Computed values

V4NbGa3 in I4/mmm was studied in MS1 (remark: doubtful: it includes the strain energy of another functional's geometry), where its formation energy equals -0.15 eV/atom.
Within SCAN+rVV10, La₂Cu₂Cd in Immm (remark: doubtful: it includes the strain energy of another functional's geometry) is found to have a formation energy of -0.27 eV/atom.
Within r2SCAN+rVV10, YSc₂Ga₂N₅ in I4/mmm (remark: doubtful: it includes the strain energy of another functional's geometry) is found to have a formation energy of -1.29 eV/atom.
Within r2SCAN meta-GGA, Cs6GaBAs4 in C2 is found to have a formation energy of -0.56 eV/atom.
PbAl2ZrO6 in R32 was studied in DFT (PBEsol), where its formation energy equals -2.62 eV/atom.
Within PET-MAD-S 1.6 (machine-learned potential), FrK₂Ag₃Sb₂ in R3̄m is found to have a formation energy of -0.42 eV/atom.
Within PET-OMat-S (machine-learned potential), Y₃Ru₂In in P4/mmm is found to have a formation energy of -0.42 eV/atom.
Fe₂IrB₃ in R32 was studied in DFT-LDA (remark: doubtful: it includes the strain energy of another functional's geometry), where its formation energy equals -0.30 eV/atom.
Within DFT (PBEsol), PdGe₄ in Ccce is found to have a formation energy of -0.11 eV/atom.
W5SiN6 in P3m1 was studied in DFT (PBEsol), where its formation energy equals -0.36 eV/atom.
Within SOGGA11, Nb₇Ge in I4/mmm (remark: doubtful: it includes the strain energy of another functional's geometry) is found to have a formation energy of -0.09 eV/atom.
Li₃CuI₄ in Amm2 was studied in r2SCAN meta-GGA, where its formation energy equals -1.20 eV/atom.
Within r2SCAN meta-GGA, SrGa₂Te₄ in Cccm is found to have a formation energy of -0.89 eV/atom.
Within DFT (PBEsol), Sn₂Sb₂O₇ in C2/m is found to have a formation energy of -1.25 eV/atom.
Within MACE-MPA-0+D3(BJ) (machine-learned potential), MgZnS2 in P3m1 is found to have a formation energy of -1.18 eV/atom.
As measured, CaTiO3 (Pnma) has a formation enthalpy of -1660.6 kJ/mol (298 K). cubic perovskite calcium titanate was studied in DFT (PBEsol), where its formation energy equals -3.22 eV/atom.